DFT results

rhombohedral copper(I) chromite (CuCrO2) (R-3m, no. 166) was studied in r²SCANh, where its bulk modulus equals 178 GPa. Measurements on it find a bulk modulus of 156 GPa (delafossite, rhombohedral, powder, high-pressure XRD). Within r²SCAN+D4, frankdicksonite (barium difluoride) is found to have a bulk modulus of 62 GPa. In the lab, it shows a bulk modulus of 58.4 GPa (298 K, adiabatic, from single-crystal elastic constants, ultrasonic).